the transition state for diffusion of B into the Ru(10-10) surface, 1.4 B atoms/nm², between its most stable site on the surface and that up to 2.15 Å deep by rev-vdW-DF2 => lower of the two B vibrational frequencies perpendicular to the path (host atoms fixed) 442 cm-1, wavenumber ν̃ of the higher of two localised B modes across the path in a static lattice 657 cm-1